DFT results

Sc₂ZrZn₉ in R3̄m, no. 166 was studied in r2SCAN, where its average Bader volume of Sc equals 12.2 Å^3, its average Bader volume of Zr equals 17.7 Å^3 and its average Bader volume of Zn equals 16.6 Å^3.

SrYPdSe₃ in Cmcm, no. 63 was studied in r2SCAN, where its plasma energy ħω_p equals 1.91 eV, its √⟨v_F²⟩ equals 2.34 ×10⁵ m/s, its ρλ equals 34.0 ×10⁻¹⁶ Ω m², its lowest free-carrier plasma energy equals 1.24 eV, its Drude plasma energy (maximum over directions) equals 2.49 eV and its best-axis ρλ equals 20.1 ×10⁻¹⁶ Ω m².

Within r2SCAN, Ta₁₂MoO₃₃ in C2, no. 5 is found to have a bulk modulus K of 189 GPa.

Cs₃TlU₂Te₆ in C2/m, no. 12 was studied in r2SCAN+rVV10, where its magnitude of ms(U) with SOC equals 2.09 μ_B and its total spin moment M_spin with spin–orbit coupling (SOC) equals 3.83 μB per formula unit.

Ca₁₀InNb₅O₂₄ in P1, no. 1 was studied in r2SCAN, where its volume equals 13 Å^3/atom.

CsLaGeI₆ in P312, no. 149 was studied in r2SCAN+rVV10 shifted to the HSE06 gap, where its refractive index n (λ → ∞) equals 2.07, its high-frequency relative permittivity equals 4.27, its refractive index at 589 nm equals 2.18, its Δn(λ → ∞) equals 0.044, its 589 nm birefringence equals 0.070 and its Abbe number (νd) equals 12.

Pt₂ZrO₆ in P3̄1m, no. 162 was studied in HSE06, where its theoretical direct band gap equals 3.25 eV, its theoretical band gap with SOC equals 3.03 eV and its theoretical min. direct gap (incl. SOC) equals 3.03 eV.

In₂SeS in R3m, no. 160 was studied in r2SCAN+rVV10, where its K/G equals 1.95, its P-wave velocity VP equals 3.30 km s⁻¹, its transverse speed of sound equals 1.82 km s⁻¹, its average sound velocity equals 2.03 km s⁻¹, its T_Debye equals 208 K and its theoretical minimum κL equals 0.45 W/(m K).

Within r2SCAN, TaCo2B3 in Pnma is found to have a theoretical band gap with SOC of 0.00 eV.

Within r2SCAN, K2CdTl3 in Cm is found to have a Cd 4d PDOS at EF (states/eV/Cd atom) of 0.007, a Tl 6s PDOS at EF (states/eV/Tl atom) of 0.019 and a Tl 6p PDOS at EF (states/eV/Tl atom) of 0.61.

MnCoCuZn in F4̄3m, no. 216 was studied in r2SCAN, where its shortest Co–Zn bond length equals 2.52 Å, its shortest Mn–Co bond length equals 2.52 Å and its shortest Mn–Cu bond length equals 2.52 Å.

Within r2SCAN, Be(OH)2 in P41212 is found to have a heat of formation of -1.8 eV atom⁻¹. In experiments on Be(OH)2 (P212121), the formation enthalpy is -902.5 kJ/mol (298 K).